{"formula": "Mn2Cd2SSe3", "sg": "P1, #1", "case": "+2.4% axial strain along [001] at fixed cross-section", "xc": "r2SCAN", "directionally averaged hole effective mass (harmonic mean) [m_0]": 0.682, "largest local spin magnetic moment μ_spin [Bohr magnetons]": 4.411, "E_strained − E_unstrained [meV atom⁻¹]": 3.441, "σ (uniaxial, tension positive) [GPa]": 1.756}
{"formula": "CaSF", "sg": "C2/m, #12", "xc": "r2SCAN", "remark": "doubtful", "directionally averaged hole effective mass (harmonic mean) [m_0]": 4.573}
{"formula": "AlBN2", "sg": "Pmm2, #25", "case": "at 6 gigapascals", "xc": "revTPSS", "directionally averaged hole effective mass (harmonic mean) [m_0]": 1.156}
{"formula": "CsCdCoH6", "sg": "P312", "case": "at 12 GPa", "xc": "rSCAN", "remark": "doubtful", "directionally averaged hole effective mass (harmonic mean) [m_0]": 1.986}
{"formula": "PbGe2Cl6", "sg": "C2/m, #12", "case": "-2% strain applied along the [100] axis", "xc": "rev-vdW-DF2", "directionally averaged hole effective mass (harmonic mean) [m_0]": 2.930}
{"formula": "Bi2S2Se", "sg": "R-3m, #166", "xc": "rMS-RPBEl", "directionally averaged hole effective mass (harmonic mean) [m_0]": 0.413}
{"formula": "LaAuS2", "sg": "Pc", "xc": "r2SCAN", "directionally averaged hole effective mass (harmonic mean) [m_0]": 0.918}
{"formula": "Ga3LuC3", "sg": "Cc, #9", "xc": "AM05", "directionally averaged hole effective mass (harmonic mean) [m_0]": 0.836}
{"formula": "La6BiSbO6", "sg": "Cm", "xc": "r2SCAN", "remark": "doubtful", "directionally averaged hole effective mass (harmonic mean) [m_0]": 0.350}
{"formula": "SnTa2O6", "sg": "C2/c, #15", "case": "ε_biax = -3% in the (010) plane", "xc": "PBEsol", "directionally averaged hole effective mass (harmonic mean) [m_0]": 0.925, "E_strained − E_unstrained [meV atom⁻¹]": 14.51, "average in-plane stress (tensile positive) [GPa]": -6.109}
{"formula": "Ca2LaBiO6", "sg": "R-3", "xc": "HSE06", "remark": "doubtful", "directionally averaged hole effective mass (harmonic mean) [m_0]": 1.710}
{"formula": "PtHfS3Te", "sg": "P3m1, #156", "xc": "TPSS", "remark": "doubtful: the gap is so narrow that the bands may be inverted", "directionally averaged hole effective mass (harmonic mean) [m_0]": 1.667}